* cubic ZnS, S-on-Zn antisite defect (S_Zn), charge +2, atom: S with 3 S at 1.99 to 2.45 Å, part of the defect: PBEsol ΔSCF on r2SCAN geometries (remark: such values missed their lab check, which had only other elements) S 2p binding energy shift with respect to the pristine bulk 2.00 eV